copper magnesium indium telluride CuMgInTe3 in Cc, temperature: 300, grain: 20, mass of: Mg, mass: 89.0; Boltzmann equation in r2SCAN, with Mg's mass set to 89; Tr(κ_ph)/3 at T = 300 K from the phonon Boltzmann equation at the r2SCAN level, with one atomic species assigned a different mass: 5.05 W m-1 K-1; r2SCAN Boltzmann-transport lattice thermal conductivity κ_l along the best-conducting direction at 300 K after mass substitution on one element: 5.32 W m-1 K-1; lowest directional κ_L at 300 K (r2SCAN, phonon BTE, mass of one element altered): 4.69 W m-1 K-1; r2SCAN-BTE phonon thermal conductivity anisotropy factor (highest/lowest direction) at 300 K after changing the atomic mass of one element: 1.13; κ_lat (avg., isotopically pure, 300 K, r2SCAN-BTE, mass of one element modified): 5.11 W m-1 K-1; mean fractional linewidth ⟨Γ/ω⟩ at T = 300 K from the phonon BTE (r2SCAN, one element assigned a different mass): 1.49 %
lithium barium thorium sulfide Li2Ba2ThS5 in C2/m, temperature: 300, mass of: Li, mass: 63.5; Boltzmann equation in r2SCAN+rVV10, with Li's mass set to 63.5; Tr(κ_ph)/3 at T = 300 K from the phonon Boltzmann equation at the r2SCAN level, with one atomic species assigned a different mass: 1.82 W m-1 K-1; r2SCAN Boltzmann-transport lattice thermal conductivity κ_l along the best-conducting direction at 300 K after mass substitution on one element: 2.77 W m-1 K-1; lowest directional κ_L at 300 K (r2SCAN, phonon BTE, mass of one element altered): 1.19 W m-1 K-1; r2SCAN-BTE phonon thermal conductivity anisotropy factor (highest/lowest direction) at 300 K after changing the atomic mass of one element: 2.33; κ_lat (avg., isotopically pure, 300 K, r2SCAN-BTE, mass of one element modified): 1.85 W m-1 K-1; mean fractional linewidth ⟨Γ/ω⟩ at T = 300 K from the phonon BTE (r2SCAN, one element assigned a different mass): 2.89 %
GaGeO3 in P-31m, temperature: 300, mass of: Ga, mass: 300.0; Boltzmann equation in r2SCAN, with Ga's mass set to 300; Tr(κ_ph)/3 at T = 300 K from the phonon Boltzmann equation at the r2SCAN level, with one atomic species assigned a different mass: 20.68 W m-1 K-1; r2SCAN Boltzmann-transport lattice thermal conductivity κ_l along the best-conducting direction at 300 K after mass substitution on one element: 23.09 W m-1 K-1; lowest directional κ_L at 300 K (r2SCAN, phonon BTE, mass of one element altered): 15.86 W m-1 K-1; r2SCAN-BTE phonon thermal conductivity anisotropy factor (highest/lowest direction) at 300 K after changing the atomic mass of one element: 1.46; κ_lat (avg., isotopically pure, 300 K, r2SCAN-BTE, mass of one element modified): 21.24 W m-1 K-1; mean fractional linewidth ⟨Γ/ω⟩ at T = 300 K from the phonon BTE (r2SCAN, one element assigned a different mass): 1.09 %
LaYO4 in P21/m, temperature: 300, mass of: O, mass: 64.0; Boltzmann equation in r2SCAN, with O's mass set to 64; Tr(κ_ph)/3 at T = 300 K from the phonon Boltzmann equation at the r2SCAN level, with one atomic species assigned a different mass: 4.78 W m-1 K-1; r2SCAN Boltzmann-transport lattice thermal conductivity κ_l along the best-conducting direction at 300 K after mass substitution on one element: 5.22 W m-1 K-1; lowest directional κ_L at 300 K (r2SCAN, phonon BTE, mass of one element altered): 3.91 W m-1 K-1; r2SCAN-BTE phonon thermal conductivity anisotropy factor (highest/lowest direction) at 300 K after changing the atomic mass of one element: 1.34; κ_lat (avg., isotopically pure, 300 K, r2SCAN-BTE, mass of one element modified): 4.79 W m-1 K-1; mean fractional linewidth ⟨Γ/ω⟩ at T = 300 K from the phonon BTE (r2SCAN, one element assigned a different mass): 1.55 %
SmMoO4Cl in C2/m, temperature: 300, mass of: Cl, mass: 79.9; Boltzmann equation in r2SCAN, with Cl's mass set to 79.9; Tr(κ_ph)/3 at T = 300 K from the phonon Boltzmann equation at the r2SCAN level, with one atomic species assigned a different mass: 1.87 W m-1 K-1; r2SCAN Boltzmann-transport lattice thermal conductivity κ_l along the best-conducting direction at 300 K after mass substitution on one element: 2.44 W m-1 K-1; lowest directional κ_L at 300 K (r2SCAN, phonon BTE, mass of one element altered): 1.41 W m-1 K-1; r2SCAN-BTE phonon thermal conductivity anisotropy factor (highest/lowest direction) at 300 K after changing the atomic mass of one element: 1.73; κ_lat (avg., isotopically pure, 300 K, r2SCAN-BTE, mass of one element modified): 1.88 W m-1 K-1; mean fractional linewidth ⟨Γ/ω⟩ at T = 300 K from the phonon BTE (r2SCAN, one element assigned a different mass): 4.42 %
Ba3Zr2O7 in I4/mmm, temperature: 300, mass of: Zr, mass: 178.5; Boltzmann equation in r2SCAN, with Zr's mass set to 178.5; Tr(κ_ph)/3 at T = 300 K from the phonon Boltzmann equation at the r2SCAN level, with one atomic species assigned a different mass: 3.12 W m-1 K-1; r2SCAN Boltzmann-transport lattice thermal conductivity κ_l along the best-conducting direction at 300 K after mass substitution on one element: 3.67 W m-1 K-1; lowest directional κ_L at 300 K (r2SCAN, phonon BTE, mass of one element altered): 2.01 W m-1 K-1; r2SCAN-BTE phonon thermal conductivity anisotropy factor (highest/lowest direction) at 300 K after changing the atomic mass of one element: 1.83; κ_lat (avg., isotopically pure, 300 K, r2SCAN-BTE, mass of one element modified): 3.13 W m-1 K-1; mean fractional linewidth ⟨Γ/ω⟩ at T = 300 K from the phonon BTE (r2SCAN, one element assigned a different mass): 4.05 %
HgCu2SiSeS3 in Cm, temperature: 300, mass of: Hg, mass: 24.3; Boltzmann equation in r2SCAN, with Hg's mass set to 24.3; Tr(κ_ph)/3 at T = 300 K from the phonon Boltzmann equation at the r2SCAN level, with one atomic species assigned a different mass: 2.37 W m-1 K-1; r2SCAN Boltzmann-transport lattice thermal conductivity κ_l along the best-conducting direction at 300 K after mass substitution on one element: 2.76 W m-1 K-1; lowest directional κ_L at 300 K (r2SCAN, phonon BTE, mass of one element altered): 1.69 W m-1 K-1; r2SCAN-BTE phonon thermal conductivity anisotropy factor (highest/lowest direction) at 300 K after changing the atomic mass of one element: 1.63; κ_lat (avg., isotopically pure, 300 K, r2SCAN-BTE, mass of one element modified): 2.39 W m-1 K-1; mean fractional linewidth ⟨Γ/ω⟩ at T = 300 K from the phonon BTE (r2SCAN, one element assigned a different mass): 4.43 %
Zn4Se3S in R3m, temperature: 300, mass of: Se, mass: 127.6; Boltzmann equation in r2SCAN, with Se's mass set to 127.6; Tr(κ_ph)/3 at T = 300 K from the phonon Boltzmann equation at the r2SCAN level, with one atomic species assigned a different mass: 14.34 W m-1 K-1; r2SCAN Boltzmann-transport lattice thermal conductivity κ_l along the best-conducting direction at 300 K after mass substitution on one element: 15.37 W m-1 K-1; lowest directional κ_L at 300 K (r2SCAN, phonon BTE, mass of one element altered): 12.29 W m-1 K-1; r2SCAN-BTE phonon thermal conductivity anisotropy factor (highest/lowest direction) at 300 K after changing the atomic mass of one element: 1.25; κ_lat (avg., isotopically pure, 300 K, r2SCAN-BTE, mass of one element modified): 14.97 W m-1 K-1; mean fractional linewidth ⟨Γ/ω⟩ at T = 300 K from the phonon BTE (r2SCAN, one element assigned a different mass): 1.20 %
GeTe2O6 in P21/c, temperature: 300, mass of: Te, mass: 32.0; Boltzmann equation in r2SCAN, with Te's mass set to 32; Tr(κ_ph)/3 at T = 300 K from the phonon Boltzmann equation at the r2SCAN level, with one atomic species assigned a different mass: 8.68 W m-1 K-1; r2SCAN Boltzmann-transport lattice thermal conductivity κ_l along the best-conducting direction at 300 K after mass substitution on one element: 12.23 W m-1 K-1; lowest directional κ_L at 300 K (r2SCAN, phonon BTE, mass of one element altered): 5.83 W m-1 K-1; r2SCAN-BTE phonon thermal conductivity anisotropy factor (highest/lowest direction) at 300 K after changing the atomic mass of one element: 2.10; κ_lat (avg., isotopically pure, 300 K, r2SCAN-BTE, mass of one element modified): 8.76 W m-1 K-1; mean fractional linewidth ⟨Γ/ω⟩ at T = 300 K from the phonon BTE (r2SCAN, one element assigned a different mass): 1.20 %
AZTS (Ag2ZnSnS4) in I-4, temperature: 300, grain: 20, mass of: Ag, mass: 63.5; Boltzmann equation in r2SCAN, with Ag's mass set to 63.5; Tr(κ_ph)/3 at T = 300 K from the phonon Boltzmann equation at the r2SCAN level, with one atomic species assigned a different mass: 1.20 W m-1 K-1; r2SCAN Boltzmann-transport lattice thermal conductivity κ_l along the best-conducting direction at 300 K after mass substitution on one element: 1.22 W m-1 K-1; lowest directional κ_L at 300 K (r2SCAN, phonon BTE, mass of one element altered): 1.17 W m-1 K-1; r2SCAN-BTE phonon thermal conductivity anisotropy factor (highest/lowest direction) at 300 K after changing the atomic mass of one element: 1.05; κ_lat (avg., isotopically pure, 300 K, r2SCAN-BTE, mass of one element modified): 1.21 W m-1 K-1; mean fractional linewidth ⟨Γ/ω⟩ at T = 300 K from the phonon BTE (r2SCAN, one element assigned a different mass): 4.68 %
magnesium beryllium telluride MgBeTe2 in I-42d, temperature: 300, mass of: Mg, mass: 60.0; Boltzmann equation in r2SCAN, with Mg's mass set to 60; Tr(κ_ph)/3 at T = 300 K from the phonon Boltzmann equation at the r2SCAN level, with one atomic species assigned a different mass: 10.37 W m-1 K-1; r2SCAN Boltzmann-transport lattice thermal conductivity κ_l along the best-conducting direction at 300 K after mass substitution on one element: 10.89 W m-1 K-1; lowest directional κ_L at 300 K (r2SCAN, phonon BTE, mass of one element altered): 9.35 W m-1 K-1; r2SCAN-BTE phonon thermal conductivity anisotropy factor (highest/lowest direction) at 300 K after changing the atomic mass of one element: 1.16; κ_lat (avg., isotopically pure, 300 K, r2SCAN-BTE, mass of one element modified): 10.87 W m-1 K-1; mean fractional linewidth ⟨Γ/ω⟩ at T = 300 K from the phonon BTE (r2SCAN, one element assigned a different mass): 0.64 %
Zn5Te4S in Imm2, temperature: 300, mass of: S, mass: 127.6; Boltzmann equation in r2SCAN+rVV10, with S's mass set to 127.6; Tr(κ_ph)/3 at T = 300 K from the phonon Boltzmann equation at the r2SCAN level, with one atomic species assigned a different mass: 9.83 W m-1 K-1; r2SCAN Boltzmann-transport lattice thermal conductivity κ_l along the best-conducting direction at 300 K after mass substitution on one element: 10.16 W m-1 K-1; lowest directional κ_L at 300 K (r2SCAN, phonon BTE, mass of one element altered): 9.40 W m-1 K-1; r2SCAN-BTE phonon thermal conductivity anisotropy factor (highest/lowest direction) at 300 K after changing the atomic mass of one element: 1.08; κ_lat (avg., isotopically pure, 300 K, r2SCAN-BTE, mass of one element modified): 10.07 W m-1 K-1; mean fractional linewidth ⟨Γ/ω⟩ at T = 300 K from the phonon BTE (r2SCAN, one element assigned a different mass): 1.07 %
SnGa4Sb2Se in I-42m, temperature: 300, mass of: Se, mass: 127.6; Boltzmann equation in r2SCAN+rVV10, with Se's mass set to 127.6; Tr(κ_ph)/3 at T = 300 K from the phonon Boltzmann equation at the r2SCAN level, with one atomic species assigned a different mass: 12.15 W m-1 K-1; r2SCAN Boltzmann-transport lattice thermal conductivity κ_l along the best-conducting direction at 300 K after mass substitution on one element: 12.65 W m-1 K-1; lowest directional κ_L at 300 K (r2SCAN, phonon BTE, mass of one element altered): 11.14 W m-1 K-1; r2SCAN-BTE phonon thermal conductivity anisotropy factor (highest/lowest direction) at 300 K after changing the atomic mass of one element: 1.14; κ_lat (avg., isotopically pure, 300 K, r2SCAN-BTE, mass of one element modified): 12.35 W m-1 K-1; mean fractional linewidth ⟨Γ/ω⟩ at T = 300 K from the phonon BTE (r2SCAN, one element assigned a different mass): 0.95 %
Ga2ZnGeN4 in Pmn21, temperature: 300, grain: 20, mass of: Ga, mass: 28.1; Boltzmann equation in r2SCAN, with Ga's mass set to 28.1; Tr(κ_ph)/3 at T = 300 K from the phonon Boltzmann equation at the r2SCAN level, with one atomic species assigned a different mass: 72.58 W m-1 K-1; r2SCAN Boltzmann-transport lattice thermal conductivity κ_l along the best-conducting direction at 300 K after mass substitution on one element: 77.97 W m-1 K-1; lowest directional κ_L at 300 K (r2SCAN, phonon BTE, mass of one element altered): 67.06 W m-1 K-1; r2SCAN-BTE phonon thermal conductivity anisotropy factor (highest/lowest direction) at 300 K after changing the atomic mass of one element: 1.16; κ_lat (avg., isotopically pure, 300 K, r2SCAN-BTE, mass of one element modified): 77.79 W m-1 K-1; mean fractional linewidth ⟨Γ/ω⟩ at T = 300 K from the phonon BTE (r2SCAN, one element assigned a different mass): 0.50 %
copper mercury aluminum telluride CuHg2AlTe4 in I-4, temperature: 300, mass of: Hg, mass: 112.4; Boltzmann equation in r2SCAN+rVV10, with Hg's mass set to 112.4; Tr(κ_ph)/3 at T = 300 K from the phonon Boltzmann equation at the r2SCAN level, with one atomic species assigned a different mass: 1.64 W m-1 K-1; r2SCAN Boltzmann-transport lattice thermal conductivity κ_l along the best-conducting direction at 300 K after mass substitution on one element: 1.66 W m-1 K-1; lowest directional κ_L at 300 K (r2SCAN, phonon BTE, mass of one element altered): 1.62 W m-1 K-1; r2SCAN-BTE phonon thermal conductivity anisotropy factor (highest/lowest direction) at 300 K after changing the atomic mass of one element: 1.02; κ_lat (avg., isotopically pure, 300 K, r2SCAN-BTE, mass of one element modified): 1.65 W m-1 K-1; mean fractional linewidth ⟨Γ/ω⟩ at T = 300 K from the phonon BTE (r2SCAN, one element assigned a different mass): 3.58 %
lithium barium aluminum germanide LiBa2AlGe2 in Ibam, temperature: 300, mass of: Ge, mass: 28.1; Boltzmann equation in r2SCAN+rVV10, with Ge's mass set to 28.1 (remark: without scattering by electrons; metallic, and in good metals electrons carry most of the heat; the lattice part leaves out scattering by electrons, so may be too high); Tr(κ_ph)/3 at T = 300 K from the phonon Boltzmann equation at the r2SCAN level, with one atomic species assigned a different mass: 3.61 W m-1 K-1; r2SCAN Boltzmann-transport lattice thermal conductivity κ_l along the best-conducting direction at 300 K after mass substitution on one element: 4.39 W m-1 K-1; lowest directional κ_L at 300 K (r2SCAN, phonon BTE, mass of one element altered): 2.36 W m-1 K-1; r2SCAN-BTE phonon thermal conductivity anisotropy factor (highest/lowest direction) at 300 K after changing the atomic mass of one element: 1.86; κ_lat (avg., isotopically pure, 300 K, r2SCAN-BTE, mass of one element modified): 3.66 W m-1 K-1; lattice thermal conductivity along the a axis at 300 K from the Boltzmann transport equation in r2SCAN with the atomic mass of one element changed: 4.09 W m-1 K-1
copper magnesium aluminum sulfide CuMg2AlS4 in I-42m, temperature: 300, mass of: Cu, mass: 24.3; Boltzmann equation in r2SCAN, with Cu's mass set to 24.3; Tr(κ_ph)/3 at T = 300 K from the phonon Boltzmann equation at the r2SCAN level, with one atomic species assigned a different mass: 10.57 W m-1 K-1; r2SCAN Boltzmann-transport lattice thermal conductivity κ_l along the best-conducting direction at 300 K after mass substitution on one element: 10.58 W m-1 K-1; lowest directional κ_L at 300 K (r2SCAN, phonon BTE, mass of one element altered): 10.57 W m-1 K-1; r2SCAN-BTE phonon thermal conductivity anisotropy factor (highest/lowest direction) at 300 K after changing the atomic mass of one element: 1.00; κ_lat (avg., isotopically pure, 300 K, r2SCAN-BTE, mass of one element modified): 10.67 W m-1 K-1; mean fractional linewidth ⟨Γ/ω⟩ at T = 300 K from the phonon BTE (r2SCAN, one element assigned a different mass): 1.84 %
chalcopyrite cadmium silicon diarsenide in I-42d, temperature: 300, mass of: Cd, mass: 24.3; Boltzmann equation in r2SCAN, with Cd's mass set to 24.3; Tr(κ_ph)/3 at T = 300 K from the phonon Boltzmann equation at the r2SCAN level, with one atomic species assigned a different mass: 16.64 W m-1 K-1; r2SCAN Boltzmann-transport lattice thermal conductivity κ_l along the best-conducting direction at 300 K after mass substitution on one element: 17.36 W m-1 K-1; lowest directional κ_L at 300 K (r2SCAN, phonon BTE, mass of one element altered): 15.19 W m-1 K-1; r2SCAN-BTE phonon thermal conductivity anisotropy factor (highest/lowest direction) at 300 K after changing the atomic mass of one element: 1.14; κ_lat (avg., isotopically pure, 300 K, r2SCAN-BTE, mass of one element modified): 16.73 W m-1 K-1; mean fractional linewidth ⟨Γ/ω⟩ at T = 300 K from the phonon BTE (r2SCAN, one element assigned a different mass): 0.66 %
cadmium zinc tin arsenide CdZnSn2As4 in I-4, temperature: 300, mass of: Zn, mass: 112.4; Boltzmann equation in r2SCAN+rVV10, with Zn's mass set to 112.4; Tr(κ_ph)/3 at T = 300 K from the phonon Boltzmann equation at the r2SCAN level, with one atomic species assigned a different mass: 11.47 W m-1 K-1; r2SCAN Boltzmann-transport lattice thermal conductivity κ_l along the best-conducting direction at 300 K after mass substitution on one element: 11.47 W m-1 K-1; lowest directional κ_L at 300 K (r2SCAN, phonon BTE, mass of one element altered): 11.46 W m-1 K-1; r2SCAN-BTE phonon thermal conductivity anisotropy factor (highest/lowest direction) at 300 K after changing the atomic mass of one element: 1.00; κ_lat (avg., isotopically pure, 300 K, r2SCAN-BTE, mass of one element modified): 11.71 W m-1 K-1; mean fractional linewidth ⟨Γ/ω⟩ at T = 300 K from the phonon BTE (r2SCAN, one element assigned a different mass): 1.14 %
TaMgLaCaO6 in Pc, temperature: 300, mass of: La, mass: 40.1; Boltzmann equation in r2SCAN, with La's mass set to 40.1; Tr(κ_ph)/3 at T = 300 K from the phonon Boltzmann equation at the r2SCAN level, with one atomic species assigned a different mass: 4.14 W m-1 K-1; r2SCAN Boltzmann-transport lattice thermal conductivity κ_l along the best-conducting direction at 300 K after mass substitution on one element: 4.51 W m-1 K-1; lowest directional κ_L at 300 K (r2SCAN, phonon BTE, mass of one element altered): 3.78 W m-1 K-1; r2SCAN-BTE phonon thermal conductivity anisotropy factor (highest/lowest direction) at 300 K after changing the atomic mass of one element: 1.19; κ_lat (avg., isotopically pure, 300 K, r2SCAN-BTE, mass of one element modified): 4.15 W m-1 K-1; mean fractional linewidth ⟨Γ/ω⟩ at T = 300 K from the phonon BTE (r2SCAN, one element assigned a different mass): 2.47 %
calcium monophosphide (CaP) in P-62m, temperature: 300, mass of: P, mass: 121.8; Boltzmann equation in r2SCAN, with P's mass set to 121.8; Tr(κ_ph)/3 at T = 300 K from the phonon Boltzmann equation at the r2SCAN level, with one atomic species assigned a different mass: 5.19 W m-1 K-1; r2SCAN Boltzmann-transport lattice thermal conductivity κ_l along the best-conducting direction at 300 K after mass substitution on one element: 5.28 W m-1 K-1; lowest directional κ_L at 300 K (r2SCAN, phonon BTE, mass of one element altered): 5.01 W m-1 K-1; r2SCAN-BTE phonon thermal conductivity anisotropy factor (highest/lowest direction) at 300 K after changing the atomic mass of one element: 1.05; κ_lat (avg., isotopically pure, 300 K, r2SCAN-BTE, mass of one element modified): 5.21 W m-1 K-1; mean fractional linewidth ⟨Γ/ω⟩ at T = 300 K from the phonon BTE (r2SCAN, one element assigned a different mass): 1.60 %
aluminum bismuth phosphide Al2BiP in I-42d, temperature: 300, mass of: Bi, mass: 121.8; Boltzmann equation in r2SCAN+rVV10, with Bi's mass set to 121.8; Tr(κ_ph)/3 at T = 300 K from the phonon Boltzmann equation at the r2SCAN level, with one atomic species assigned a different mass: 24.40 W m-1 K-1; r2SCAN Boltzmann-transport lattice thermal conductivity κ_l along the best-conducting direction at 300 K after mass substitution on one element: 25.50 W m-1 K-1; lowest directional κ_L at 300 K (r2SCAN, phonon BTE, mass of one element altered): 22.20 W m-1 K-1; r2SCAN-BTE phonon thermal conductivity anisotropy factor (highest/lowest direction) at 300 K after changing the atomic mass of one element: 1.15; κ_lat (avg., isotopically pure, 300 K, r2SCAN-BTE, mass of one element modified): 24.40 W m-1 K-1; mean fractional linewidth ⟨Γ/ω⟩ at T = 300 K from the phonon BTE (r2SCAN, one element assigned a different mass): 0.53 %
WKSbO6 in Ima2, temperature: 300, mass of: K, mass: 204.4; Boltzmann equation in r2SCAN, with K's mass set to 204.4; Tr(κ_ph)/3 at T = 300 K from the phonon Boltzmann equation at the r2SCAN level, with one atomic species assigned a different mass: 1.88 W m-1 K-1; r2SCAN Boltzmann-transport lattice thermal conductivity κ_l along the best-conducting direction at 300 K after mass substitution on one element: 2.18 W m-1 K-1; lowest directional κ_L at 300 K (r2SCAN, phonon BTE, mass of one element altered): 1.60 W m-1 K-1; r2SCAN-BTE phonon thermal conductivity anisotropy factor (highest/lowest direction) at 300 K after changing the atomic mass of one element: 1.36; κ_lat (avg., isotopically pure, 300 K, r2SCAN-BTE, mass of one element modified): 1.89 W m-1 K-1; mean fractional linewidth ⟨Γ/ω⟩ at T = 300 K from the phonon BTE (r2SCAN, one element assigned a different mass): 2.77 %
Hg2SnSiP4 in I-4, temperature: 300, mass of: Hg, mass: 24.3; Boltzmann equation in r2SCAN, with Hg's mass set to 24.3; Tr(κ_ph)/3 at T = 300 K from the phonon Boltzmann equation at the r2SCAN level, with one atomic species assigned a different mass: 7.18 W m-1 K-1; r2SCAN Boltzmann-transport lattice thermal conductivity κ_l along the best-conducting direction at 300 K after mass substitution on one element: 7.32 W m-1 K-1; lowest directional κ_L at 300 K (r2SCAN, phonon BTE, mass of one element altered): 6.90 W m-1 K-1; r2SCAN-BTE phonon thermal conductivity anisotropy factor (highest/lowest direction) at 300 K after changing the atomic mass of one element: 1.06; κ_lat (avg., isotopically pure, 300 K, r2SCAN-BTE, mass of one element modified): 7.27 W m-1 K-1; mean fractional linewidth ⟨Γ/ω⟩ at T = 300 K from the phonon BTE (r2SCAN, one element assigned a different mass): 2.22 %